Computed values

(100)-oriented Ga2LaPdPt surface (space group P4/nmm), 6.5 Å thin film; PET-OMat-S (machine-learned potential); surface energy γ 0.98 J m⁻²